a collision-limit estimate on ωB97M-V//PBE0-D3(BJ) gives the gas-phase reaction Ti(NMe2)3(OEt) → Ti(NMe2)3 + OEt (remark: not checked against measurements; unsure, as CCSD(T) disagrees) an upper-bound log10 k(p→∞) at 200 °C, with k in s⁻¹ of -27.0, an upper-bound log10 k(p→∞) at 300 °C, with k in s⁻¹ of -18.8 and an upper-bound log10 k(p→∞) at 400 °C, with k in s⁻¹ of -13.1.
a collision-limit estimate on CCSD(T)//PBE0-D3(BJ) predicts that the gas-phase reaction [SbF3]2 → 2 SbF3 (remark: not checked against measurements; the dimer is a loose pair) has an upper-bound log10 k(p→∞) at 200 °C, with k in s⁻¹ of 12.5.
a collision-limit estimate on CCSD(T)//PBE0-D3(BJ) predicts that the gas-phase reaction SnH3(NMe2) → SnH2(NMe2) + H (remark: not checked against measurements) has an upper-bound log10 k(p→∞) at 200 °C, with k in s⁻¹ of -16.5, an upper-bound log10 k(p→∞) at 300 °C, with k in s⁻¹ of -10.7 and an upper-bound log10 k(p→∞) at 400 °C, with k in s⁻¹ of -6.6.
a collision-limit estimate on ωB97M(2)//PBE0-D3(BJ) gives the gas-phase reaction Cu(dmamp) → Cu + dmamp (dmamp: 1-dimethylamino-2-methyl-2-propoxo) (remark: not checked against measurements) an upper-bound log10 k(p→∞) at 200 °C, with k in s⁻¹ of -18.6, an upper-bound log10 k(p→∞) at 300 °C, with k in s⁻¹ of -12.3 and an upper-bound log10 k(p→∞) at 400 °C, with k in s⁻¹ of -7.9.
a collision-limit estimate on ωB97M-V//PBE0-D3(BJ) gives the gas-phase reaction NbMeCl4 → NbCl4 + Me (remark: not checked against measurements) an upper-bound log10 k(p→∞) at 200 °C, with k in s⁻¹ of 1.1, an upper-bound log10 k(p→∞) at 300 °C, with k in s⁻¹ of 4.0 and an upper-bound log10 k(p→∞) at 400 °C, with k in s⁻¹ of 6.1.
a collision-limit estimate on PBE0-D3(BJ) predicts that the gas-phase reaction GaCl2I → GaCl2 + I (remark: not checked against measurements) has an upper-bound log10 k(p→∞) at 200 °C, with k in s⁻¹ of -14.0, an upper-bound log10 k(p→∞) at 300 °C, with k in s⁻¹ of -8.6 and an upper-bound log10 k(p→∞) at 400 °C, with k in s⁻¹ of -4.9.
a collision-limit estimate on CCSD(T)//PBE0-D3(BJ) predicts that the gas-phase reaction ScCp2I → ScCp2 + I (remark: not checked against measurements) has an upper-bound log10 k(p→∞) at 200 °C, with k in s⁻¹ of -23.5, an upper-bound log10 k(p→∞) at 300 °C, with k in s⁻¹ of -16.5 and an upper-bound log10 k(p→∞) at 400 °C, with k in s⁻¹ of -11.6.
a collision-limit estimate on CCSD(T)//PBE0-D3(BJ) gives the gas-phase reaction GaH3(py) → GaH3 + pyridine (py: pyridine) (remark: not checked against measurements) an upper-bound log10 k(p→∞) at 200 °C, with k in s⁻¹ of 6.1, an upper-bound log10 k(p→∞) at 300 °C, with k in s⁻¹ of 7.9 and an upper-bound log10 k(p→∞) at 400 °C, with k in s⁻¹ of 9.2.